1. In2AlP3 (I-4m2, no. 119): HSE06 with spin-orbit coupling where it matters, averaged at 300 K, over all directions mean hole mass in HSE06 0.50 mₑ
2. Cs2ThTe3 (C2/m, no. 12): HSE06 calculated least direct gap 2.79 eV
3. MgCd3S4 (P-43m, no. 215): the study of doping limits (r2SCAN+rVV10, against HSE06's band edges) n-type doping limit below the conduction-band bottom -0.56 eV, p-type doping limit above the valence-band top 0.20 eV, lower doping limit -0.56 eV
4. NaBa16Ag7Sc8O32 (001) (I4/mmm, no. 139): r²SCAN (remark: may be polar) surface energy 1.00 J/m2
5. cadmium stannate (Pbam, no. 55): r²SCAN mean electron mass 0.19 m_e; vs experiment: Cd2SnO4 (phase not stated): electron mass 0.22 m_e (film, 2.8e+20 carriers per cm³, degenerate n-type, varies with carrier density)
6. Ho3SnSe2 (P-3m1, no. 164): r2SCAN+rVV10 energy of formation -1.63 eV/atom
7. Zr4PdSi (P4/mcc), (221) surface: r²SCAN work function 3.74 eV
8. CaZn3O4 (Cm, no. 8): B3LYP volume 13.5 Å³/atom
9. PbAlO(BO3) (Pnma, no. 62): HSE06 calculated band gap 4.18 eV
10. Pt5CdSi (P4/mmm, no. 123): r²SCAN net moment 0.00 μB/atom
11. MgGa2SiN4 (I-42m, no. 121): r2SCAN+rVV10 shear modulus 111 GPa, Young's modulus 279 GPa
12. ZrMoAl6 (P4/mmm), (112) surface, sites: 1: RPA, on RPBE's structures adsorption energy of H in the RPA -0.62 eV
13. Ag2SnTe2S (Cmc21, no. 36): HSE06+D3 calculated least direct gap 0.80 eV, calculated band gap with spin-orbit coupling 0.64 eV, density 6.01 g/cm³, energy above competing phases 103 meV/atom
14. BiGeTe3 (0001) (P-31m, no. 162): the study of adsorption in HSE06 (starting from r2SCAN+rVV10's structures) adsorption energy of CO by HSE06 0.00 eV
15. MgTaRh2 (001) (P4/mmm, no. 123): r²SCAN surface energy 1.48 J/m2
16. Ti3GeC2 MAX phase (10-10): r²SCAN adsorption energy of whole H2O in r2SCAN -0.80 eV